Simulation summary

1. Ag2CaBaTe2F2 in No. 99, at a pressure of 2 GPa: HSE06 hybrid DFT calculated direct band gap 2.325 eV
2. InNaTl2F6 in No. 87: revPBE0 calculated direct band gap 6.412 eV
3. Pt2Ti2GeSi in No. 115: DFT-LDA calculated direct band gap 0.855 eV
4. Al5GaP6 in No. 115, at a pressure of 4 GPa: evGW@r2SCAN calculated direct band gap 2.429 eV
5. α-GeTe in No. 160, uniaxially strained by +1% along [1-100], zero transverse strain: MN12-SX calculated direct band gap 1.729 eV
6. AlB2N3 in No. 115, at a pressure of 3 GPa: HSE06 hybrid DFT calculated direct band gap 4.714 eV
7. ordered In0.4Al0.6As in No. 119, at a pressure of 1 GPa: r2SCAN meta-GGA calculated direct band gap 1.498 eV
8. CdMgGe2P4 in No. 82: HSE06 hybrid DFT calculated direct band gap 2.178 eV
9. Ba2MgAs2 in Cmc21: DFT (PBEsol) calculated direct band gap 0.938 eV
10. AlAgSe2 in No. 166: HSE06 hybrid DFT calculated direct band gap 2.244 eV; vs measured: AlAgSe2 (chalcopyrite, I-42d): band gap = 2.55 eV
11. Cd5OSe4 in No. 119: M06-2X calculated direct band gap 3.701 eV
12. GaCuSiSe4 in No. 82: HSE06 hybrid DFT calculated direct band gap 2.644 eV